hafnium zirconium oxide (Hf3ZrO8) (space group #2) by r²SCAN → frequency of the strongest IR mode 314 cm⁻¹, intensity of the strongest IR band 2660 km/mol, sum of infrared (IR) band intensities 13091 km/mol, highest polar LO phonon frequency 804 cm⁻¹
CaAl2Si2-type BaMg2As2 (space group P-3m1) by r²SCAN+rVV10 and r²SCAN → frequency of the strongest IR mode 238 cm⁻¹, intensity of the strongest IR band 919 km/mol, sum of infrared (IR) band intensities 1588 km/mol, highest polar LO phonon frequency 305 cm⁻¹